Computed values

| crystal | symmetry | functional | formation energy [eV/atom] |
|---|---|---|---|
| SiB$_4$CO$_6$ | #216 | DFT-r2SCAN | -2.14 |
| Th$_6$Pb$_2$C | #139 | r²SCAN+rVV10 | -0.24 |